First-principles data

crystal	symmetry	case	theory	remark	result	expt.
Mg2HgSe3	P3m1	(01-14) surface	r2SCAN	-	surface energy 0.40 J/m²	-
Ba$_{2}$Zn$_{2}$ClF$_{7}$	P2$_{1}$/m, No. 11	-	r2SCAN	-	shear modulus 29 GPa; Young's modulus 75 GPa	-
ThMnB$_{4}$	Pbam, No. 55	(041) face	r2SCAN	-	work function 3.49 eV	-
TiNiSi	F-43m	temperature: 300, grain: 20	r2SCAN	-	lattice thermal conductivity in its best direction at 300 K by the Boltzmann equation in r2SCAN 38.34 W/(m K); mean lattice thermal conductivity with one isotope of each element at 300 K by the Boltzmann equation in r2SCAN 45.15 W/(m K); share of the heat-carrying phonons' scattering that is by four-phonon collisions at 300 K by the Boltzmann equation in r2SCAN 3.0 %; free path beyond which half of the heat is carried at 300 K by the Boltzmann equation in r2SCAN 55.4 nm; lattice thermal conductivity along a at 300 K by the Boltzmann equation in r2SCAN 38.34 W/(m K); lattice thermal conductivity along b at 300 K by the Boltzmann equation in r2SCAN 38.34 W/(m K)	-
Pd9In7Se4	R-3m	-	r2SCAN+rVV10	-	energy of formation -0.51 eV per atom	-
α-lead monoxide	-	-	HSE06 with spin-orbit coupling where it matters, averaged at 300 K, over all directions	-	mean hole mass in HSE06 1.68 mₑ	-
MgIn2GeN4	Pc	-	r2SCANh	-	volume 13.4 Å³ per atom	-
K$_{2}$Tl$_{2}$Al$_{3}$Si$_{3}$O$_{12}$Cl	P23, No. 195	(110) face	r2SCAN	perhaps lowered by a distortion	surface energy 1.04 J/m²	-
KTlF$_{2}$	P4/nmm, No. 129	-	HSE06	-	calculated band gap 3.98 eV	-
CaY$_{3}$Te$_{3}$I$_{2}$	R3m, No. 160	-	r2SCAN+rVV10	-	volume 32.3 Å³ per atom	-
Zn$_{2}$SnSeSCl$_{4}$	Pmm2, No. 25	-	r2SCAN+rVV10 with independent particles and HSE06's gap, where absorption reaches 1 per μm	by direct transitions alone, 0.58 eV above the indirect gap	photon energy at which absorption reaches 1 per μm 2.42 eV	-
LiMo$_{4}$N$_{5}$	R3m, No. 160	-	r2SCAN	-	shear modulus 136 GPa; Young's modulus 346 GPa	-
GaAlTeSe	P6$_{3}$mc, No. 186	scheme: MBD-FI, parts: layers	HSE06+MBD-FI (on r2SCAN+D4's structures, with its gain from restacking)	-	exfoliation energy in HSE06+MBD-FI 12.0 meV/Å²	-
SrSnN2	R-3m	-	r2SCAN	-	energy of formation -0.41 eV per atom	-
LuMgZn$_{2}$	Fm-3m, No. 225	(331) face	r2SCAN	-	surface energy 1.36 J/m²	-
Ga$_{2}$AlP$_{3}$	I-4m2, No. 119	-	G0W0 from r2SCAN, before the exciton	-	calculated band gap by G0W0, before the exciton 2.50 eV	-
ordered BeSe$_{0.5}$S$_{0.5}$	P-4m2, No. 115	temperature: 300, grain: 100	Boltzmann equation in r2SCAN	-	mean lattice thermal conductivity at 300 K by the Boltzmann equation in r2SCAN 77.99 W/(m K); lattice thermal conductivity in its worst direction at 300 K by the Boltzmann equation in r2SCAN 62.09 W/(m K); ratio of the best direction's lattice thermal conductivity to the worst's at 300 K by the Boltzmann equation in r2SCAN 1.38; mean width of the phonons, as a share of their frequency, at 300 K by the Boltzmann equation in r2SCAN 0.28 %; share of the lattice thermal conductivity that is tunnelling between modes at 300 K by the Boltzmann equation in r2SCAN 0.08 %; mean lattice thermal conductivity in grains of 100 nm at 300 K by the Boltzmann equation in r2SCAN 26.97 W/(m K)	-
titania	Pbcn, No. 60	-	r2SCAN with independent particles and HSE06's gap	-	Abbe number 17.0; spread of the onset of absorption between polarisations 0.08 eV; electronic permittivity by independent particles 5.92; limiting solar efficiency of a film 500 nm thick 0.1 %; absorption coefficient at 589 nm 0.00 per μm	TiO2 (rutile, P42/mnm): electronic permittivity 7.37 (weighted mean over directions)
MgCdInAsSe$_{2}$	R3m, No. 160	-	r2SCAN	-	volume 26.2 Å³ per atom	-
LaCoTeO$_{6}$	P6$_{3}$22, No. 182	temperature: 300	r2SCAN	-	lattice thermal conductivity in its best direction at 300 K by the Boltzmann equation in r2SCAN 13.15 W/(m K); mean lattice thermal conductivity with one isotope of each element at 300 K by the Boltzmann equation in r2SCAN 12.32 W/(m K); share of the heat-carrying phonons' scattering that is by four-phonon collisions at 300 K by the Boltzmann equation in r2SCAN 3.0 %; free path beyond which half of the heat is carried at 300 K by the Boltzmann equation in r2SCAN 55.3 nm; lattice thermal conductivity along a at 300 K by the Boltzmann equation in r2SCAN 13.15 W/(m K); lattice thermal conductivity along b at 300 K by the Boltzmann equation in r2SCAN 13.15 W/(m K)	-
Y$_{2}$HfO$_{5}$	Cmcm, No. 63	-	Boltzmann equation in the hybrid HSE06	-	share of the lattice thermal conductivity that is tunnelling between modes at 300 K by the Boltzmann equation in HSE06 3.08 %; ratio of the lattice thermal conductivity in HSE06 at 300 K in the best direction to that in the worst 1.6; lattice thermal conductivity in HSE06 at 300 K in the worst direction 8.10 W/(m K); mean width of the phonons, as a share of their frequency, in HSE06 at 300 K 1.6 %; mean lattice thermal conductivity at 300 K by the Boltzmann equation in HSE06 10.96 W/(m K)	-
CuHgTeI	Pmma	-	HSE06+D3	-	electronic permittivity 7.01; lowest optical vibration at Γ 25 cm⁻¹; highest vibration at Γ, with the longitudinal shift 204 cm⁻¹	-
spinel zinc gallate	-	-	HSE06	-	calculated band gap 4.40 eV	-
Al2TiO5	C2/c	-	r2SCAN	without LO-TO splitting	top optical phonon 828 cm⁻¹	-
GeNbOI$_{2}$Cl$_{2}$F	P1, No. 1	-	r2SCAN+D4	-	energy of formation -1.48 eV per atom	-
goethite (FeO(OH))	Pnma	(100) surface	r2SCAN+rVV10	-	surface energy 0.82 J/m²	FeO(OH) (lepidocrocite (γ), Cmcm): mean surface energy 0.62 J/m² (surface enthalpy, unhydrated surface)
Be2GeSiN4	Pc	-	r2SCAN	-	energy of formation -1.08 eV per atom	-
NiPt$_{3}$Si$_{4}$	P2$_{1}$/m, No. 11	-	r2SCAN	-	ratio of the second-greatest to the greatest of the three principal plasma energies 0.97; share of sunlight that a flat surface absorbs 50 %; transmittance of daylight through a film 10 nm thick 29 %; plasmonic quality −ε1/ε2 at 300 nm 0.00; reflectance at 300 nm 42 %; contrast of the reflectance between polarisations at 300 nm 5 points	-
Tb$_{4}$CO$_{3}$	P2/c, No. 13	-	time-dependent r2SCAN	-	main peak of electron energy loss by TDDFT 37.2 eV	-
ScZr3Os4	Im-3m	-	PBEsol	-	energy of formation -0.52 eV per atom	-
PbPt$_{6}$O$_{8}$	Pm-3, No. 200	(100) face	r2SCAN	-	surface energy 1.03 J/m²	-
HfZr7O12S4	P2221	-	r2SCAN	-	net moment 0.00 μB per atom	-